First-principles data

With HSE, we obtain for As2 Ga2 Sr1 (space group P63/mmc) (lattice parameters set to SrGa2P2 values) a calculated Eg of 0.5 eV.
Calculations on ordered Al0.5In0.5N (space group P3m1) with GGA-PBEsol yield an electron effective mass of 0.14 m_0.